First-principles data

FeSc2Ge2 in Immm / r2SCAN / magnetic moment per atom: 0.32 Bohr magnetons per atom
Ga2Au2HfBa(11-20) surface in P-6m2, 6.7 Å slab / HISS+SOC / WF: 3.37 eV
YRu2Ga2B in P4/mmm, neutral Ru-on-Ga antisite, 24-atom cell, from the pure elements / SevenNet-0 (machine-learned potential) / E_form: 2.22 eV
GdScO3 in Pnma, Rh substituting for Gd, 1 in 8 / r2SCAN / cell spin magnetic moment: 49 μ_B / maximum local spin moment: 6.753 μ_B
Al4PtNi7 in Pm / r2SCAN / speed of sound (shear waves, polycrystal): 2.846 km/s / ΘD (elastic): 419.3 K
Al2Ag2Ba(100) surface in I4/mmm, 8.9 Å slab / MACE-MPA-0 (machine-learned potential) / surface formation energy: 0.66 J m⁻²
ordered Cs0.5K0.5NaTe in P4mm, neutral Na monovacancy, calculated in a cell of 24 atoms / mTASK / maximum local spin moment: 0.157 μ_B
SnAu2BaS4(010) surface in I222, 3.8 Å slab / HSE06 / electron affinity (EA): 3.52 eV
Ga2AlP3 in Cc, (010) surface, 5.8 Å film / HSE06 / theoretical band gap Eg: 1.16 eV
ScLuY2O6 in P-6m2, neutral native Y interstitial, calculated in a cell of 30 atoms / r2SCAN (remark: doubtful: the moment doesn't fit the electron count, so bands are partly filled on this k-mesh) / cell spin magnetic moment: 0.750 μ_B / maximum local spin moment: 0.032 μ_B
In2Al5As7 in Cm, Zn substituting for Al (site 2 of 5), 1 in 15 / r²SCAN+rVV10 / ΔE_sub: 1.33 eV
RuNaRb2F6(110) surface in Fm-3m, 6.0 Å slab / PBEsol / maximum local spin moment: 0.657 μ_B
MnV2Ti2 in Fmmm / BEEF-vdW / density of states N(E) averaged over approximately EF ± 0.4 eV: 1.314 states/eV per atom
HgAgLiSiSe4 in Pc / PET-MAD-S 1.6 (machine-learned potential) / speed of sound (shear waves, polycrystal): 1.562 km/s / ΘD (elastic): 178.8 K
Zn2HgO3 in Fdd2, Ga substituting for Zn (site 1 of 3), 1-in-8 replacement / r2SCAN / theoretical width of the largest electronic gap close to EF: 0.373 eV / theoretical energy of the lowest unoccupied state relative to the highest occupied state: 0.000 eV
VSn in P6/mmm, (10-10) surface, 12.5 Å film / r2SCAN / density of states N(E) averaged over approximately EF ± 0.2 eV: 0.650 states/eV per atom
NbO2 in P-1 / HSE06 (remark: doubtful: it includes the strain energy of another functional's geometry) / formation energy: -2.62 eV per atom; vs experimental value: NbO2 (I41/a): formation enthalpy = -796.2 kJ/mol (298 K)
Ta3AsP2(11-20) surface in P-6m2, 6.6 Å slab / r2SCAN / surface formation energy: 2.42 J m⁻²
KBaHgSb in F-43m, neutral Ba vacancy, 32-atom cell, from the pure elements / r²SCAN+SOC (remark: doubtful: it includes the strain energy of another functional's geometry) / E_form: 3.64 eV
TaSr2NO3 in Cmcm / HSE06 / theoretical band gap Eg: 1.97 eV
AgBa(010) surface in Pnma, 7.3 Å slab / PBEsol / density of states N(E) averaged over approximately EF ± 0.2 eV: 0.742 states/eV per atom
SnAg4(110) surface in I4/m, 9.2 Å slab / r2SCAN / surface formation energy: 0.95 J m⁻²
NiAs-type NbS, Cl substituting for S, 1-in-18 replacement / r2SCAN / ΔE_sub: 1.71 eV
Cu3N in Pm-3m, Mn substituting for Cu, 1-in-24 replacement / PBEsol+U / theoretical energy of the lowest unoccupied state relative to the highest occupied state: 0.000 eV
BiGaPd2Ti2 in I-42d, neutral Pd-on-Bi antisite defect, calculated in a cell of 24 atoms / HSE06 / theoretical width of the largest electronic gap close to EF: 0.219 eV / theoretical energy of the lowest unoccupied state relative to the highest occupied state: 0.000 eV
In7Pd2Sc in I4/mmm / r²SCAN+D3(BJ)-ATM / density of states N(E) averaged over approximately EF ± 0.4 eV: 0.325 states/eV per atom
TiAu2Cu in P4/mmm / LDA / magnetic moment per atom: 0.00 Bohr magnetons per atom
CuPd3Ba8 in R-3m, Ni substituting for Pd, 1-in-6 replacement / HSE06 (remark: doubtful: it includes the strain energy of another functional's geometry) / ΔE_sub: 1.67 eV
A15 Mo3Si, Zn substituting for Mo, 1-in-24 replacement / PET-OMat-S (machine-learned potential) / ΔE_sub: 1.80 eV
NiRh3La2As4 in P-4m2, Ge substituting for As (site 3 of 3), Ge doping level: 25% / PBEsol / density of states N(E) averaged over approximately EF ± 0.4 eV: 0.635 states/eV per atom
Pt2CoFe in Cm, neutral Pt-on-Co antisite defect, calculated in a cell of 36 atoms / PBEsol / mean outward relaxation of the nearest neighbours around the defect: 0.045 Å / maximum change in position of a host atom: 0.081 Å
NbHf2Ge(110) surface in P4/mmm, 4.9 Å slab / MACE-MPA-0 (machine-learned potential) / surface formation energy: 1.58 J m⁻²